r²SCAN run on TaNb10 (C2/m), (110) surface, 9.6 Å film finished: work function = 3.50 eV